Simulation summary

formula & symmetry & case & theory & remark & result \\
\hline
orthorhombic YScO$_3$ (yttrium scandate) & No. 73 & magnesium-on-scandium substitution (MgSc), 8b (0.25, 0.25, 0.25) & r²SCAN with HSE06 band edges & - & luminescence band width at room temperature for capture of an electron by the defect with charge 0 0.67 eV \\
tetragonal ordered Mg$_{0.4}$Cd$_{0.6}$Se & No. 119 & terbium-on-cadmium substitution (TbCd), 4e (0, 0, 0.2) & HSE06 & 4f levels left out & (0/+1) CTL above the VBM 2.22 eV; donor ionization energy (0/+1) 0.03 eV \\
SrSnSiS4 & P21/m & (001) surface, ending in Sn over S, from the bulk band edges & HSE06 & - & CBM depth below vacuum 3.61 eV \\
TiZrS & No. 58 & random alloy & r2SCAN & - & alloy formation energy relative to the end members 44.4 meV/atom; regular-solution interaction parameter 0.267 eV per shared site; calculated density 5.66 g/cm³; unit-cell volume increase over the Vegard value 1.1 % \\
CuN3 & I41/amd & (110) surface, ending in N over CuN, from the bulk band edges & HSE06 & - & CBM depth below vacuum 3.31 eV \\
triclinic MnSeO$_4$·5H$_2$O (01-1) surface & No. 2 & terminated by H (out of OH$_2$), with H, O, OH (out of O$_2$H), H, O (out of O$_2$H), O, SeH$_2$, OH (out of OH$_2$) and H beneath, from the bulk band edges & HSE06 & - & ionization energy 6.40 eV \\
stibioclaudetite (SbAsO3) & P21/c & Te on Sb's site & r²SCAN+rVV10 with HSE06 band edges & - & E$_{ZPL}$ (hole capture, initial charge -1) 2.75 eV; d$_{FC}$ (hole capture, initial charge state -1) 0.94 eV; mean phonon energy ħω for hole capture at q = -1 45 meV; lower-bound Huang-Rhys factor for capture of a hole by the defect with charge -1 20.9; classical hole capture barrier (q = -1) 0.86 eV; emission maximum assuming radiative hole capture by a center of charge -1 1.80 eV \\
tetragonal Na$_2$LiN$_3$H$_6$ & No. 84 & carbon-on-nitrogen substitution (CN), Wyck. 8k, x/a = 0.2, y/b = 0.72, z/c = 0.34 & r²SCAN with HSE06 band edges & - & E$_{ZPL}$ (hole capture, initial charge -1) 2.93 eV; d$_{FC}$ (hole capture, initial charge state -1) 1.15 eV; mean phonon energy ħω for hole capture at q = -1 68 meV; lower-bound Huang-Rhys factor for capture of a hole by the defect with charge -1 17.0; classical hole capture barrier (q = -1) 0.69 eV; emission maximum assuming radiative hole capture by a center of charge -1 1.78 eV \\
monoclinic Cu$_2$UO$_{10}$P$_2$ (001) surface & No. 12 & terminated by half a plane of Cu, with O beneath & r2SCAN & - & surface energy per unit area 0.59 J/m² \\
cubic NiMg$_3$O$_4$ (100) surface & No. 221 & MgNiO$_2$-terminated, with Mg$_2$O$_2$ beneath and, on the other side, Mg$_2$O$_2$-terminated, with MgNiO$_2$ beneath & r²SCAN+U & - & average surface formation energy 1.12 J/m²; offset of occupied surface levels above the VB edge 0.26 eV; unoccupied surface-state position below the conduction band edge 0.42 eV; average tensile surface stress (τ$_{11}$ + τ$_{22}$)/2 3.3 N/m \\
Pb0.733Sc0.267S & Fm-3m & random alloy & r²SCAN+rVV10 & The cell didn't keep the structure that is given, since its atoms moved up to 1.2 Å from their sites and it was strained by 10%, so its values are those of a distorted form & alloy formation energy relative to the end members 32.7 meV/atom; regular-solution interaction parameter 0.334 eV per shared site; calculated density 6.47 g/cm³; unit-cell volume increase over the Vegard value 8.0 % \\
C14H14Cl2N4Pb & P2/c & (001) surface, ending in Cl (out of CCl) over H, Pb, C, NH, CCl and H, from the bulk band edges & r²SCAN+rVV10 & - & ionization energy 6.39 eV \\